Computed values

compound & symmetry & functional & ε$_1$ at 633 nm & imaginary permittivity ε″ at 633 nm \\
\hline
tetragonal MgHf$_3$Ru$_2$ & P4/mmm & DFT (r2SCAN) & -0.71 & 30 \\
orthorhombic Ba$_3$Ag$_4$Ga$_4$ & Immm & DFT (r2SCAN) & -12 & 10 \\
orthorhombic BaRh$_2$Si$_2$ & Fddd & DFT (r2SCAN) & 0.10 & 9.6 \\
cubic Co$_7$Pt & Fm$\bar{3}$m & DFT (r2SCAN) & -8.6 & 20 \\
monoclinic RhPtBi$_4$ & P2$_1$/c & r2SCAN+rVV10 & -2.4 & 36 \\
Ba2Pd4As3P & P-4m2 & DFT (r2SCAN) & -5.3 & 7.5 \\
cubic CaAg$_4$Ga & F$\bar{4}$3m & DFT (r2SCAN) & -16 & 22 \\
tetragonal LaPd$_9$Sn$_2$ & P4/mmm & DFT (r2SCAN) & -1.6 & 27 \\
tetragonal BaLaMg$_2$Rh & P4/mmm & DFT (r2SCAN) & 1.5 & 13 \\
hexagonal Pd$_2$V$_3$TeS$_6$ & P$\bar{6}$2m & DFT (r2SCAN) & 11 & 17 \\
orthorhombic SrBiAs & Cmcm & r2SCAN+rVV10 & -6.1 & 4.5 \\
CaPt2GaAl & I-4m2 & DFT (r2SCAN) & -15 & 13 \\